Calculated properties

DFT (PBEsol) predicts that the (11-20) facet of LaAuGe in P-6m2, hexagonal (8.8 Å slab) has a work function φ of 3.72 eV.
DFT (PBEsol) gives Ga(Pt) in L12-ordered CoPt3 (substitution level 1/24) a mean density of states in a window of roughly ±0.4 eV centred on EF of 1.269 states/eV per atom, a spin polarization near the Fermi level of -45.93 % and a maximum spin magnetic moment on a single atom of 1.921 μB.
DFT (r2SCAN) gives In substituting for Pd (site 2 of 4) in YV2Pd9 in P4/mmm (1 in 18) (remark: doubtful) a mean density of states in a window of roughly ±0.4 eV centred on EF of 0.530 states/eV per atom.
TM predicts that CuMoO4-III in P-1, triclinic (remark: not the ground state) has a magnetization M of 0.17 μ_B/atom.